DFT results

1. GaHf4Ni (I422, no. 97): DFT (r2SCAN) (remark: doubtful: the average over energy may be far from the value at the Fermi level itself, and can even change the other way) density of states within about 0.2 eV of the Fermi level 0.996 states/eV per atom
2. IrRuSi2Sr (I-4m2, no. 119): MS-PBEl volume 18.0 Å³ per atom
3. wolframite-type indium niobate: DFT (LDA) energy of formation -2.63 eV per atom
4. Rh3YZr2 (P4/mmm, no. 123): DFT (r2SCAN) density of states within about 0.2 eV of the Fermi level 0.767 states/eV per atom